Computed values

[HSE06] alpha-Al2O3, zinc–nitrogen complex (Zn_Al–N_O), charge -1, spin 1/2, about C1 symmetry, nucleus: O with 4 Al at 1.85 to 1.99 Å, 2.63 Å from the atom with the most spin: isotropic ¹⁷O HFCC = -11.4 MHz, A_dip(¹⁷O) (A∥ = A_iso + 2A_dip) = -5.84 MHz, ¹⁷O nuclear quadrupole coupling e²Qq/h = 2.35 MHz, asymmetry parameter η = 0.52, integrated spin magnetization in the atom's Voronoi volume = 0.033 electrons, local s-channel spin population (PAW-sphere projection) = 0.002 electrons
[r²SCAN on HSE06 geometries] monoclinic ZrO2 (P21/c), Os on Zr's site, charge +2, spin 1, about C1 symmetry, nucleus: O with 1 Os at 2.09 Å, 3 Zr at 2.23 to 2.34 Å and 2 O at 2.38 to 2.39 Å, 2.09 Å from the atom with the most spin (remark: in a test radical the isotropic part was over 25% off the all-electron value): isotropic ¹⁷O HFCC = -0.67 MHz, A_dip(¹⁷O) (A∥ = A_iso + 2A_dip) = 2.61 MHz
[PBEsol on HSE06 geometries] monoclinic HfO2 (P21/c, monoclinic), bismuth substituting for hafnium, charge 0, spin 1/2, about C1 symmetry, nucleus: O with 3 Hf at 2.11 to 2.24 Å and 1 Bi at 2.33 Å, 2.33 Å from the atom with the most spin (remark: this charge is never the stable one): isotropic ¹⁷O HFCC = -22.9 MHz, A_dip(¹⁷O) (A∥ = A_iso + 2A_dip) = -9.65 MHz, ¹⁷O nuclear quadrupole coupling e²Qq/h = -1.93 MHz, integrated spin magnetization in the atom's Voronoi volume = 0.065 electrons
[r²SCAN on HSE06 geometries] ordered Hf0.5Zr0.5O2 (Pc, monoclinic), yttrium–gallium complex (Y_Zr–Ga_Hf), polar orthorhombic phase, Hf and Zr in alternate (001) planes, charge -1, spin 1/2, about C1 symmetry, nucleus: O with 1 Hf at 2.04 Å, 1 Ga at 2.06 Å and 1 Zr at 2.19 Å, 2.58 Å from the atom with the most spin (remark: this charge is never the stable one; in a test radical the isotropic part was over 25% off the all-electron value): isotropic ¹⁷O HFCC = -19.0 MHz, A_dip(¹⁷O) (A∥ = A_iso + 2A_dip) = -16.7 MHz